When Cu2 cluster adsorbed on clean RuO2(110) (minimum-energy configuration found, non-reacted with the surface) is calculated with RPBE (remark: the same calculation in r2SCAN+rVV10 missed its lab check; the slab's magnetism may be an artefact), the average adatom–adatom binding energy per atom of the cluster, isolated-adatom reference (positive = attractive) is 0.64 eV, the detachment energy of one atom to an isolated adatom is 1.29 eV, the E_f/atom, referenced to the bulk metal is 0.68 eV and the per-atom atomization energy of the supported cluster, to free atoms and the bare surface is 2.36 eV.

We ran rev-vdW-DF2 on Al5 cluster adsorbed on clean GaAs(110) (minimum-energy configuration found, non-reacted with the surface) (remark: the same calculation in r2SCAN+rVV10 missed its lab check; the program warned about an electronic state; the flat form isn't level) and found that its average adatom–adatom binding energy per atom of the cluster, isolated-adatom reference (positive = attractive) is 0.60 eV, its E_f/atom, referenced to the bulk metal is 0.59 eV, its per-atom atomization energy of the supported cluster, to free atoms and the bare surface is 2.76 eV and its fragmentation energy into adsorbed clusters of 3 and 2 atoms is 1.15 eV.

We ran rev-vdW-DF2 on a 3-atom Ag cluster on Si(111), with one CH3 on each top Si atom (lowest form found, unreacted with the surface) (remark: the same calculation in r2SCAN+rVV10 missed its lab check) and found that its average adatom–adatom binding energy per atom of the cluster, isolated-adatom reference (positive = attractive) is 0.88 eV, its E_f/atom, referenced to the bulk metal is 1.73 eV and its per-atom atomization energy of the supported cluster, to free atoms and the bare surface is 1.04 eV.

When a 4-atom Ag cluster on single-layer hexagonal BN (minimum-energy configuration found, non-reacted with the surface) is calculated with PBEsol (remark: the same calculation in r2SCAN+rVV10 missed its lab check; a cluster changed between flat and heaped in this method), the average adatom–adatom binding energy per atom of the cluster, isolated-adatom reference (positive = attractive) is 1.35 eV, the detachment energy of one atom to an isolated adatom is 2.18 eV, the E_f/atom, referenced to the bulk metal is 1.61 eV, the per-atom atomization energy of the supported cluster, to free atoms and the bare surface is 1.48 eV and the fragmentation energy into adsorbed clusters of 2 and 2 atoms is 1.17 eV.

We ran PBEsol on a 2-atom Ti cluster on Cu(100) (lowest form found, unreacted with the surface) (remark: the same calculation in r2SCAN+rVV10 missed its lab check) and found that its average adatom–adatom binding energy per atom of the cluster, isolated-adatom reference (positive = attractive) is 0.45 eV, its detachment energy of one atom to an isolated adatom is 0.90 eV, its E_f/atom, referenced to the bulk metal is 1.24 eV and its per-atom atomization energy of the supported cluster, to free atoms and the bare surface is 4.58 eV.

When a 2-atom Ti cluster on bare NiSi(010), in the setting Pnma, whose b is the shortest axis (lowest-energy configuration found, surface reaction allowed) is calculated with r²SCAN+rVV10 (remark: this method missed its lab check; may include a change of the surface itself; it reacts with the surface, and a lower structure may well be missing; the thin slab distorts; the surface is metastable, as it has a lower form), the average adatom–adatom binding energy per atom of the cluster, isolated-adatom reference (positive = attractive) is 0.07 eV, the E_f/atom, referenced to the bulk metal is -0.71 eV and the per-atom atomization energy of the supported cluster, to free atoms and the bare surface is 5.59 eV.

When Ag5 cluster adsorbed on the bare WC(0001) surface with W termination (minimum-energy configuration found, non-reacted with the surface) is calculated with RPBE (remark: the same calculation in r2SCAN+rVV10 missed its lab check), the average adatom–adatom binding energy per atom of the cluster, isolated-adatom reference (positive = attractive) is -0.01 eV, the E_f/atom, referenced to the bulk metal is -0.15 eV, the per-atom atomization energy of the supported cluster, to free atoms and the bare surface is 2.17 eV and the fragmentation energy into adsorbed clusters of 3 and 2 atoms is 0.18 eV.

When Au_2 cluster adsorbed on bare tetragonal W2N(001) adopting the β-Mo2N structure (minimum-energy configuration found, non-reacted with the surface) is calculated with PBEsol (remark: the same calculation in r2SCAN+rVV10 missed its lab check; the surface is metastable, as it has a lower form), the average adatom–adatom binding energy per atom of the cluster, isolated-adatom reference (positive = attractive) is -0.64 eV, the detachment energy of one atom to an isolated adatom is -1.27 eV, the E_f/atom, referenced to the bulk metal is 0.17 eV and the per-atom atomization energy of the supported cluster, to free atoms and the bare surface is 3.56 eV.

We ran RPBE on Ta_6 on TiN(111) whose next N layer is fully replaced by O (minimum-energy configuration found, non-reacted with the surface) (remark: the same calculation in r2SCAN+rVV10 missed its lab check; a larger cell may hold a lower, longer shape; rests on an intact structure that is metastable against reacting with the surface; an idealized termination) and found that its average adatom–adatom binding energy per atom of the cluster, isolated-adatom reference (positive = attractive) is 0.17 eV, its detachment energy of one atom to an isolated adatom is 1.05 eV, its E_f/atom, referenced to the bulk metal is 2.02 eV, its per-atom atomization energy of the supported cluster, to free atoms and the bare surface is 5.45 eV and its fragmentation energy into adsorbed clusters of 3 and 3 atoms is 3.24 eV.

When adsorbed Ti cluster of size n = 6 on an isolated MoS2 monolayer with a 1/16 fraction of S vacancies in its top S plane (minimum-energy configuration found, non-reacted with the surface) is calculated with PBEsol (remark: the same calculation in r2SCAN+rVV10 missed its lab check; each separated part has a vacancy of its own; rests on an intact structure that is metastable against reacting with the surface; the flat form isn't level), the average adatom–adatom binding energy per atom of the cluster, isolated-adatom reference (positive = attractive) is -1.12 eV, the detachment energy of one atom to an isolated adatom is -1.04 eV, the fragmentation energy into adsorbed clusters of 4 and 2 atoms is 0.01 eV and the fragmentation energy into adsorbed clusters of 3 and 3 atoms is 1.03 eV.

We ran RPBE on Rh2/Rh(111) (minimum-energy configuration found, non-reacted with the surface) (remark: the same calculation in r2SCAN+rVV10 missed its lab check) and found that its average adatom–adatom binding energy per atom of the cluster, isolated-adatom reference (positive = attractive) is 0.28 eV, its detachment energy of one atom to an isolated adatom is 0.55 eV, its E_f/atom, referenced to the bulk metal is 1.07 eV and its per-atom atomization energy of the supported cluster, to free atoms and the bare surface is 3.92 eV.

We ran RPBE on Cu2 cluster adsorbed on clean TaC(100) (minimum-energy configuration found, non-reacted with the surface) (remark: the same calculation in r2SCAN+rVV10 missed its lab check) and found that its average adatom–adatom binding energy per atom of the cluster, isolated-adatom reference (positive = attractive) is 0.43 eV, its detachment energy of one atom to an isolated adatom is 0.87 eV, its E_f/atom, referenced to the bulk metal is 0.85 eV and its per-atom atomization energy of the supported cluster, to free atoms and the bare surface is 2.19 eV.

We ran r²SCAN+rVV10 on Al3/Pt(111) (minimum-energy configuration found, non-reacted with the surface) (remark: this method missed its lab check; the program warned about an electronic state) and found that its average adatom–adatom binding energy per atom of the cluster, isolated-adatom reference (positive = attractive) is -0.09 eV, its detachment energy of one atom to an isolated adatom is -0.15 eV, its E_f/atom, referenced to the bulk metal is -1.45 eV and its per-atom atomization energy of the supported cluster, to free atoms and the bare surface is 5.19 eV.

We ran PBEsol on a 4-atom W cluster on β-Si3N4(10-10) with 4.5 NH2 and 4.5 NH per nm² (minimum-energy configuration found, non-reacted with the surface) (remark: the same calculation in r2SCAN+rVV10 missed its lab check; may include a change of the surface itself; rests on an intact structure that is metastable against reacting with the surface) and found that its average adatom–adatom binding energy per atom of the cluster, isolated-adatom reference (positive = attractive) is 4.20 eV and its detachment energy of one atom to an isolated adatom is 5.82 eV.

When Sn_6 cluster supported on a WSe2 monolayer (minimum-energy configuration found, non-reacted with the surface) is calculated with HSE06+D3(BJ)//r²SCAN+rVV10 (remark: the same calculation in r2SCAN+rVV10 missed its lab check), the average adatom–adatom binding energy per atom of the cluster, isolated-adatom reference (positive = attractive) is 1.67 eV, the per-atom atomization energy of the supported cluster, to free atoms and the bare surface is 2.87 eV and the fragmentation energy into adsorbed clusters of 4 and 2 atoms is 2.44 eV.

We ran RPBE on a 3-atom Ni cluster on Al(111) (lowest form found, unreacted with the surface) (remark: the same calculation in r2SCAN+rVV10 missed its lab check; rests on an intact structure that is metastable against reacting with the surface) and found that its average adatom–adatom binding energy per atom of the cluster, isolated-adatom reference (positive = attractive) is 0.28 eV, its detachment energy of one atom to an isolated adatom is 0.52 eV, its E_f/atom, referenced to the bulk metal is 0.20 eV and its per-atom atomization energy of the supported cluster, to free atoms and the bare surface is 3.93 eV.

When a cluster of 2 tungsten atoms on the (0001) face of α-Al2O3 fluorinated with 15.3 bridging fluorine atoms per square nanometer (minimum-energy configuration found, non-reacted with the surface) is calculated with PBEsol (remark: the same calculation in r2SCAN+rVV10 missed its lab check; the flat form isn't level), the average adatom–adatom binding energy per atom of the cluster, isolated-adatom reference (positive = attractive) is 2.69 eV, the detachment energy of one atom to an isolated adatom is 5.39 eV, the E_f/atom, referenced to the bulk metal is 6.44 eV and the per-atom atomization energy of the supported cluster, to free atoms and the bare surface is 2.71 eV.

We ran PBEsol on a 2-atom Mn cluster on bare AlN(10-10) (lowest form found, unreacted with the surface) (remark: the same calculation in r2SCAN+rVV10 missed its lab check) and found that its average adatom–adatom binding energy per atom of the cluster, isolated-adatom reference (positive = attractive) is 0.44 eV, its detachment energy of one atom to an isolated adatom is 0.89 eV and its per-atom atomization energy of the supported cluster, to free atoms and the bare surface is 2.80 eV.

We ran RPBE on Ru4/Ag(111) (minimum-energy configuration found, non-reacted with the surface) (remark: the same calculation in r2SCAN+rVV10 missed its lab check; its magnetic state differs between methods) and found that its average adatom–adatom binding energy per atom of the cluster, isolated-adatom reference (positive = attractive) is 1.77 eV, its detachment energy of one atom to an isolated adatom is 2.74 eV, its E_f/atom, referenced to the bulk metal is 2.25 eV, its per-atom atomization energy of the supported cluster, to free atoms and the bare surface is 3.73 eV and its fragmentation energy into adsorbed clusters of 2 and 2 atoms is 2.97 eV.

When graphene-supported Sb_4 cluster (minimum-energy configuration found, non-reacted with the surface) is calculated with rev-vdW-DF2 (remark: the same calculation in r2SCAN+rVV10 missed its lab check), the average adatom–adatom binding energy per atom of the cluster, isolated-adatom reference (positive = attractive) is 2.36 eV, the detachment energy of one atom to an isolated adatom is 3.83 eV, the per-atom atomization energy of the supported cluster, to free atoms and the bare surface is 2.54 eV and the fragmentation energy into adsorbed clusters of 2 and 2 atoms is 2.86 eV.

When Rh_4 on the (101) face of α-cristobalite SiO2, single silanol number 4.9 OH/nm² (minimum-energy configuration found, non-reacted with the surface) is calculated with PBEsol (remark: the same calculation in r2SCAN+rVV10 missed its lab check; may include a change of the surface itself; rests on an intact structure that is metastable against reacting with the surface), the average adatom–adatom binding energy per atom of the cluster, isolated-adatom reference (positive = attractive) is 1.71 eV, the detachment energy of one atom to an isolated adatom is 2.94 eV, the E_f/atom, referenced to the bulk metal is 3.13 eV and the per-atom atomization energy of the supported cluster, to free atoms and the bare surface is 3.55 eV.

We ran PBEsol on W6 cluster adsorbed on clean MgO(100) (minimum-energy configuration found, non-reacted with the surface) (remark: the same calculation in r2SCAN+rVV10 missed its lab check) and found that its average adatom–adatom binding energy per atom of the cluster, isolated-adatom reference (positive = attractive) is 4.21 eV, its detachment energy of one atom to an isolated adatom is 5.40 eV, its E_f/atom, referenced to the bulk metal is 3.29 eV, its per-atom atomization energy of the supported cluster, to free atoms and the bare surface is 5.85 eV, its fragmentation energy into adsorbed clusters of 4 and 2 atoms is 6.26 eV and its fragmentation energy into adsorbed clusters of 3 and 3 atoms is 7.05 eV.

When a 6-atom Cu cluster on bare Ge(100), with buckled dimers (p(2×2)) (lowest form found, unreacted with the surface) is calculated with PBEsol (remark: the same calculation in r2SCAN+rVV10 missed its lab check; an atom lies within the surface; includes the cost of raising sunken adatoms to the surface), the average adatom–adatom binding energy per atom of the cluster, isolated-adatom reference (positive = attractive) is 0.20 eV.

We ran PBEsol on Mo_4 cluster supported on a MoTe2 monolayer (minimum-energy configuration found, non-reacted with the surface) (remark: the same calculation in r2SCAN+rVV10 missed its lab check; an atom lies within the surface; includes the cost of raising sunken adatoms to the surface) and found that its average adatom–adatom binding energy per atom of the cluster, isolated-adatom reference (positive = attractive) is -0.15 eV and its detachment energy of one atom to an isolated adatom is 1.08 eV.